DFT results

1. Hf1 O2 (#29), nitrogen at the oxygen position, O site with Hf coordination number 4 and average bond distance 2.18 Å, supercell moment 0 μB for charge +5, 1 μB for charge +4, metastable atomic arrangement for charge +4: DFT (r2SCAN) (remark: it has rearranged away from the named sites; one charge is never the lowest (negative U); an unsure charge correction; a lower structure may be missing; this method missed its lab check) trap level E_t − E_v (5+/4+) 0.05 eV, trap depth E_c − E_t (5+/4+) 4.89 eV
2. α-cristobalite SiO2(101) with 4.9 single silanols per nm², etch step (*O)SiF2(CH3) + HF(g) + H2O(g) → *OH + H2O(g) + SiF3(CH3)(g) (HF breaking the last Si-O back bond, with H2O as the proton's relay), 1.63 nm² cell: r²SCAN+rVV10 (remark: charges from the smooth valence density) net atomic charge of the reacting Si in the TS from Bader analysis 3.16 e, net atomic charge of the reacting F in the TS from Bader analysis -0.85 e